Calculated properties

At the rev-vdW-DF2 level, Li3 Te4 V1 (P-43m) shows a bulk modulus B of 10 GPa.